DFT results

Crystal, Space group, Case, Method, Remark, Result, expt.
tetragonal CsFeBr₂F, #139, -, DFT-r2SCAN, -, formation energy -1.73 eV per atom, -
Rb2GaAlF6, Fm-3m, -, TASK, -, computed difference between the minimum direct gap and the fundamental gap with the TASK functional 0.14 eV, -
hexagonal Li₂ReI₆, #189, -, r²SCAN+rVV10, -, cell volume per atom 32.7 A^3/atom, -
YbOsPtB2, C2/c, -, DFT-r2SCAN, -, formation energy -0.63 eV per atom, -
BaAuSeF, Cmme, -, r²SCAN+rVV10, -, cell volume per atom 23.1 A^3/atom, -
monoclinic RbMo₂Br₇, #5, -, r²SCAN+rVV10, -, crystal density 4.69 g/cc; energy of cohesion 3.31 eV per atom, -
monoclinic Na₃RuO₄, #13, -, DFT-PBE, -, cell volume per atom 12.1 A^3/atom, -
orthorhombic BaAg₄TeSe₂, #63, -, r²SCAN+rVV10, -, shear modulus 12.3 GPa; elastic modulus 34.2 GPa, -
triclinic CuMn(PO₄)₂, #2, -, DFT-r2SCAN, -, formation energy -1.99 eV per atom, -
Re3NCl6, P-1, -, r²SCAN+rVV10, -, crystal density 5.48 g/cc; energy above the convex hull of competing phases 129 meV per atom; energy of cohesion 4.29 eV per atom, -
tetragonal BaFeSi₂O₆, #83, -, r²SCAN+U, -, crystal density 3.90 g/cc, -
cubic Cs₂NiBr₆, #225, -, DFT-PBE, -, net magnetization 0.00 μB/atom, -
monoclinic LiCuFeF₆, #5, -, r²SCAN+U, -, net magnetization 0.44 μB/atom, -
cubic Au₃Zn, #221, -, DFT-r2SCAN, -, formation energy -0.12 eV per atom, -
tetragonal NdMo₂Si₂C, #123, no spin, DFT-PBE, 4f levels left out, computed band gap 0.00 eV, -
rhombohedral RbTaO₃ (rubidium tantalate), #160, -, r²SCANh, -, computed min. direct gap 4.36 eV; computed SOC-corrected band gap 3.62 eV; crystal density 7.93 g/cc; energy above the convex hull of competing phases 25 meV per atom, -
tetragonal ZnF₂ (zinc fluoride), #137, -, rev-vdW-DF2, -, formation energy -2.34 eV per atom, ZnF2 (TiO2 type): formation enthalpy -764 kJ/mol
trigonal Li₂SrMgP₂, #164, -, r²SCANh, -, computed band gap 1.57 eV, -
tetragonal Na₂CdS₂, #115, -, DFT-r2SCAN, -, crystal density 2.90 g/cc; energy of cohesion 2.87 eV per atom, -
tetragonal LuO(SeH), #129, -, r²SCAN+rVV10, -, cell volume per atom 15.7 A^3/atom, -
monoclinic MnFeO(PO₄), #15, -, DFT-r2SCAN, -, maximum atomic magnetic moment μ_max 3.94 μB; magnetisation μ_0M 0.00 T; absolute DOS spin polarization at E_F 100 %; energetic preference for ferromagnetism over the lowest-lying alternative ordering -85 meV per magnetic atom, -
orthorhombic CaY₂Se₄, #65, -, r²SCAN+rVV10, -, formation energy -2.12 eV per atom, -
orthorhombic LiV₂Cl₅, #20, -, r²SCAN+U, -, cell volume per atom 21.1 A^3/atom, -
La5C2I9, Iba2, "gap: HSE06, wavelength: 589, thickness: 500", "an independent-particle absorption spectrum (r²SCAN+rVV10, shifted to HSE06's gap)", -, computed absorption onset offset E_onset − E_g 0.05 eV; index of refraction at 589 nm 2.90; 589 nm birefringence 0.614, -